MnFe₆Ga₆ (Immm, No. 71) was studied in PBEsol, where its volume equals 13.1 Å³/atom.

Within r2SCAN, averaged at 300 K, over all directions, CaZrN₂ (R3̄m, No. 166) is found to have a mean hole mass of 0.52 mₑ.

Within r²SCAN, the (1 1 1) surface of Sc₃MgRh₄ (Im3̄m, No. 229) is found to have a surface energy of 2.06 J/m2.

Y4PtTe (Pnma) was studied in r²SCAN, where its net moment equals 0.00 μB/atom.

Within r2SCAN with independent particles and G0W0's gap, alpha-Ga2O3 (R-3c) (gap: G0W0, wavelength: 193, thickness: 500) is found to have a spread of the onset of absorption between polarisations of 0.05 eV, an absorption coefficient at 193 nm of 12.61 per μm, a limiting solar efficiency of a film 500 nm thick of 0.0 %, an electronic permittivity by independent particles of 3.55 and a Abbe number of 57.8. In the lab, it shows an electronic permittivity of 3.69 (α, corundum).

Within r2SCAN+U, the (1 0 0) surface of CeCdV₂O₈ (I4̄m2, No. 119) is found to have an ionization energy of 7.69 eV.

Within r²SCAN, zinc-blende gallium arsenide (temperature: 600) is found to have a lattice thermal conductivity in its best direction at 600 K by the Boltzmann equation in r2SCAN of 19.43 W/(m K), a mean lattice thermal conductivity with one isotope of each element at 600 K by the Boltzmann equation in r2SCAN of 19.62 W/(m K), a share of the heat-carrying phonons' scattering that is by four-phonon collisions at 600 K by the Boltzmann equation in r2SCAN of 18.3 %, a free path beyond which half of the heat is carried at 600 K by the Boltzmann equation in r2SCAN of 77.6 nm, a lattice thermal conductivity along a at 600 K by the Boltzmann equation in r2SCAN of 19.43 W/(m K) and a lattice thermal conductivity along b at 600 K by the Boltzmann equation in r2SCAN of 19.43 W/(m K).

Ag₂SnF₈ (C2/m, No. 12) was studied in r2SCAN+rVV10, where its largest atomic moment equals 0.54 μB, its magnetisation equals 0.00 T and its lead of parallel spins over the best other order equals -4 meV per magnetic atom.

The (213̄1) surface of SrPd₅ (P6/mmm, No. 191) was studied in r2SCAN+rVV10, where its surface energy equals 1.68 J/m2.

Within r²SCAN, Sc₅O₅N (Cm, No. 8) is found to have a net moment of 0.00 μB/atom.

Within phonons at Γ and the response to a field (r2SCAN), ScGaO₃ (Pnma, No. 62) is found to have a static permittivity, as AMSET was given it of 24.9 and a polar phonon's effective energy of 74 meV.

Within isotropic Eliashberg theory in r2SCAN, La₂NiZn (P2₁/m, No. 11) is found to have a superconducting temperature by isotropic Eliashberg theory of 1.6 K.

The (1 1 0) surface of CaBeSe₂ (I4̄2d, No. 122) was studied in r²SCAN, where its ionization energy equals 4.61 eV.

Within r²SCAN, Li₂SrAg₂ (I4/mmm, No. 139) is found to have a shear modulus of 12 GPa and a Young's modulus of 31 GPa.

Within r2SCAN with the gap of HSE06, with independent particles, BeAl2SiN4 (Pmn21) is found to have a highest principal refractive index at 450 nm of 2.07.

YZrPt6 (Fm-3m) was studied in r²SCAN, where its shear modulus equals 93 GPa and its Young's modulus equals 243 GPa.

CaPd₂P₂ (I4/mmm, No. 139) was studied in phonons alone in r2SCAN, at 300 K, where its mean free path of electrons at 300 K in r2SCAN, with any correction for spin-orbit coupling equals 7.2 nm and its phonon-limited resistivity at 300 K in r2SCAN, with any correction for spin-orbit coupling equals 20.11 μΩ cm.

Within r²SCAN, the (1 0 1) surface of HoRu₂B₂ (Fddd, No. 70) is found to have a work function of 3.84 eV.

Li2CuSn (F-43m) was studied in r²SCAN, where its width of the clear window above the lowest plasmon equals 0.51 eV, its width of the hyperbolic range of photon energy equals 0.00 eV, its chroma C* equals 58, its lightness L* equals 67, its redness a* equals 54 and its yellowness b* equals 21.

The (1 1 0) surface of gamma-copper(I) bromide was studied in r²SCAN, where its ionization energy equals 5.17 eV.

Ho2Sc3Se6 (C2/m) was studied in r²SCAN, where its phonon-limited resistivity at 300 K along the best direction in r2SCAN equals 29.39 μΩ cm.

Y₃Zr₅O₃N₄ (R3m, No. 160) was studied in r²SCAN, where its phonon-limited resistivity at 300 K along the best direction in r2SCAN equals 48.96 μΩ cm, its ratio of the highest to the lowest resistivity by direction in r2SCAN equals 4.58, its phonon-limited resistivity at 77 K by Ziman's formula in r2SCAN equals 7.39 μΩ cm, its rise of the phonon-limited resistivity with temperature at 300 K equals 0.401 % per K, its Drude lifetime of the electrons at 300 K in r2SCAN equals 6.1 fs and its plasma energy in r2SCAN equals 3.48 eV.

Within r²SCAN, VSCl (I4̄m2, No. 119) is found to have a net moment of 0.67 μB/atom.

Within r²SCAN, Ti₂TlC (P6₃/mmc, No. 194) is found to have a resistivity times mean free path of 20.9 10⁻¹⁶ Ω m², a resistivity times mean free path, along the best axis of 15.2 10⁻¹⁶ Ω m², a resistivity times mean free path, along the worst axis of 83.7 10⁻¹⁶ Ω m² and a spin polarisation of the current, negative for the minority spin of 0.00 %.